DFT results

DFT (r2SCAN) predicts that the strontium bismuth hafnium oxide SrBiHfO4 (space group I4mm, #107) has a volumetric mass density of 8.32 g cm⁻³, a signed distance to the hull of all other phases (positive above) of 269 meV/atom, an E_coh of 5.76 eV per atom and a density of states at the Fermi level of 0.18 per eV per atom.
DFT (r2SCAN) gives ordered Sc0.25Ga0.75N (space group Cm, #8) a volumetric mass density of 5.29 g cm⁻³, a signed distance to the hull of all other phases (positive above) of 133 meV/atom and an E_coh of 4.84 eV per atom.
DFT (r2SCAN) gives the bismuth vanadium oxide BiVO4 (space group C2, #5) a volumetric mass density of 5.80 g cm⁻³, a signed distance to the hull of all other phases (positive above) of 51 meV/atom and an E_coh of 5.12 eV per atom. In the lab, BiVO4 (pucherite, Pbcn) shows a density of 6.57 g/cm³.
DFT (r2SCAN) gives the lutetium hafnium tantalum oxide LuHfTaO3 (space group P-6, #174) a volumetric mass density of 13.02 g cm⁻³, a signed distance to the hull of all other phases (positive above) of 539 meV/atom and an E_coh of 7.04 eV per atom.
r²SCAN+rVV10 gives the indium sulfide InS (space group P6_3mc, #186) a volumetric mass density of 4.63 g cm⁻³, a signed distance to the hull of all other phases (positive above) of 18 meV/atom and an E_coh of 3.55 eV per atom. In the lab, InS (orthorhombic, Pnnm) shows a density of 5.2 g/cm³ (298 K).
DFT (r2SCAN) gives the zinc beryllium telluride ZnBe3Te4 (space group Pmn2_1, #31) a volumetric mass density of 5.21 g cm⁻³, a signed distance to the hull of all other phases (positive above) of 13 meV/atom and an E_coh of 3.22 eV per atom.
DFT (r2SCAN) predicts that LiBa4CeCd4P7 (space group R3m, #160) has a volumetric mass density of 5.03 g cm⁻³, a signed distance to the hull of all other phases (positive above) of 40 meV/atom and an E_coh of 3.43 eV per atom.
r²SCAN+rVV10 predicts that Mg2SnAs2 (space group P-3m1) has a volumetric mass density of 4.48 g cm⁻³, a signed distance to the hull of all other phases (positive above) of 98 meV/atom and an E_coh of 3.10 eV per atom.
DFT (r2SCAN) gives MgScAlTiO6 (space group R3, #146) a volumetric mass density of 3.95 g cm⁻³, a signed distance to the hull of all other phases (positive above) of 39 meV/atom and an E_coh of 6.48 eV per atom.
DFT (r2SCAN) gives the zinc tungsten oxide ZnW6O12 (space group R-3, #148) a volumetric mass density of 9.92 g cm⁻³, a signed distance to the hull of all other phases (positive above) of 63 meV/atom and an E_coh of 6.33 eV per atom.
r²SCAN+rVV10 gives NaLiPbSnBi6 (space group P3m1, #156) a volumetric mass density of 8.22 g cm⁻³, a signed distance to the hull of all other phases (positive above) of 42 meV/atom, an E_coh of 2.58 eV per atom and a density of states at the Fermi level of 0.18 per eV per atom.
DFT (r2SCAN) predicts that Ti2Co2SnSe (space group P-4m2) has a volumetric mass density of 7.25 g cm⁻³, a signed distance to the hull of all other phases (positive above) of 114 meV/atom and an E_coh of 4.66 eV per atom.
r²SCAN+U predicts that the tungsten molybdenum oxide WMo2O6 (space group P321, #150) has a volumetric mass density of 7.34 g cm⁻³ and a signed distance to the hull of all other phases (positive above) of 21 meV/atom.
DFT (r2SCAN) gives Pb2GaSbO6 (space group R3) a volumetric mass density of 6.92 g cm⁻³, a signed distance to the hull of all other phases (positive above) of 2 meV/atom and an E_coh of 4.39 eV per atom.
DFT (r2SCAN) predicts that the lithium calcium scandium oxide Li2Ca3Sc4O8 (space group P-3m1, #164) has a volumetric mass density of 3.80 g cm⁻³, a signed distance to the hull of all other phases (positive above) of 129 meV/atom, an E_coh of 5.76 eV per atom and a density of states at the Fermi level of 0.21 per eV per atom.
r²SCAN+rVV10 gives BaGeO2 (space group Pnma, #62) a volumetric mass density of 5.17 g cm⁻³ and an E_coh of 5.31 eV per atom.